According to r2SCAN+rVV10, GeSe (germanium selenide) (R-3m) has a formation enthalpy of -0.24 eV per atom. Experimentally, GeSe (Pnma) has a formation enthalpy of -0.261 eV/atom (298.15 K, fluorine combustion calorimetry).
According to DFT-r2SCAN, the (10-10) surface of Y2MnGa3 intermetallic (P6_3/mmc) (4.8 Å thick film) has a work function φ of 3.10 eV.
According to r2SCAN+SOC, the (100) surface of SrLa5In6 intermetallic (Immm) (8.3 Å thick film) has a calculated band gap of 0.00 eV.
At the DFT-PBEsol level, titanium at the aluminum position in WAl12 intermetallic (Im-3) (doped with 4.17% titanium) shows a DOS near EF (about ±0.4 eV) of 0.400 states/eV per atom.
At the DFT-HSE06 level, ordered AlAs0.2Sb0.8 (Imm2) shows a calculated maximum gap around the Fermi energy of 1.570 eV and a calculated electronic gap between occupied and empty levels of 1.570 eV.
At the PET-OMat-S (machine-learned potential) level, a neutral S vacancy (next to 3 Mo) in Mo3VS4Te4 (Imm2) (24-atom cell, from the pure elements) (remark: doubtful: it includes the strain energy of another functional's geometry) shows an energy of formation of 3.46 eV.
According to DFT-PBEsol, a (110)-cut slab of lanthanum cobalt palladium phosphide LaCoPdP2 (t_film ≈ 8 Å, surface ∥ parent {100}_tet, Ru replacing the outermost Co) has a mean nearest-neighbour (NN) spacing of 2.462 Å, a thickness between the outermost atoms of 6.381 Å and a nearest-neighbor distance between a substituted site and the rest of the film of 2.336 Å.
According to DFT-HSE06, platinum at the cobalt position in Ru3CoRh2Al6 intermetallic (Cmmm) (on 1 of 4 sublattice sites) has a substitutional energy of -2.13 eV.
At the HISS level, Mo3NbSSe7 (P3m1) shows a DOS near EF (about ±0.4 eV) of 0.160 states/eV per atom.
At the DFT-HSE06 level, F substituting for O (2-fold site) in Bi2WO6 (P42/mnm) (1 in 24) shows a calculated maximum gap around the Fermi energy of 2.559 eV and a calculated electronic gap between occupied and empty levels of 0.000 eV.
According to TASK, the (10-10) surface of Rb2CdSnCl6 (R-3) (4.4 Å film) has an IP of 6.67 eV.
At the DFT-HSE06 level, a neutral native gallium interstitial in MgGa12 intermetallic (Im-3) (supercell of 26 atoms, under magnesium-rich conditions) (remark: doubtful: it includes the strain energy of another functional's geometry) shows an energy of formation of 1.05 eV.
At the DFT-r2SCAN level, Co4GeHf2Si3 (Amm2) shows a density of 9.334 g cm⁻³, a mean nearest-neighbour (NN) spacing of 2.345 Å, an a-axis lattice constant of 5.260 Å, a lattice parameter b of 5.259 Å, a lattice parameter c of 9.641 Å and a Si–neighbour distance averaged over the 5 closest atoms of 2.242 Å.
At the DFT (LDA) level, the (010) surface of Ca5As4P4 (C2/m) (18.1 Å film) (remark: doubtful: it includes the strain energy of another functional's geometry) shows a γ_surf of 0.70 J/m^2.
According to DFT-PBEsol, the potassium sodium gold carbide KNa2Au3C6 (C2/m) has a formation enthalpy of 0.31 eV per atom.
According to PET-OMat-S (machine-learned potential), the (010) surface of cobalt aluminum silicide CoAl2Si2 (C2/m) (5.5 Å thick film) has a γ_surf of 1.30 J/m^2.